First-principles data

W at the Σ3 (112)[1-10] symmetric tilt grain boundary (coherent twin) in bcc Mo, substituting for Mo, 2.74 solute atoms per nm² by PBEsol + Landauer transport (remark: the same calculation in r2SCAN missed its lab check on pure metals' clean boundaries; the solute hardly binds there; the solute's site lies off the boundary plane; may not be converged) => additional specific resistance due to the solute 0.008 fΩ m², specific resistance 0.656 fΩ m², mean electron reflectivity 44.8 %, Landauer conductance per unit area 0.6835 ×10¹⁵ S/m²
Al at the (11-22)[1-100] symmetric tilt grain boundary in hcp Ru, substituting for Ru, 1.06 solute atoms per nm² by r²SCAN + Landauer transport (remark: this method missed its lab check on pure metals' clean boundaries; may not be converged) => additional specific resistance due to the solute 0.094 fΩ m², specific resistance 0.486 fΩ m², mean electron reflectivity 45.0 %, Landauer conductance per unit area 0.9254 ×10¹⁵ S/m²
carbon at a coherent Σ3 (111)[1-10] twin boundary in face-centered cubic copper, interstitial, 3.01 solute atoms per nm² by PBEsol + Landauer transport (remark: the same calculation in r2SCAN missed its lab check on pure metals' clean boundaries; the solute hardly binds there; the solute's site lies off the boundary plane) => additional specific resistance due to the solute 0.35 fΩ m², specific resistance 0.379 fΩ m², mean electron reflectivity 29.7 %, Landauer conductance per unit area 0.7828 ×10¹⁵ S/m²